Simulation summary

[PBEsol] NbNi3(100) surface (Pmmn), thickness t = 6.3 Å: surface energy per unit area = 2.43 J m-2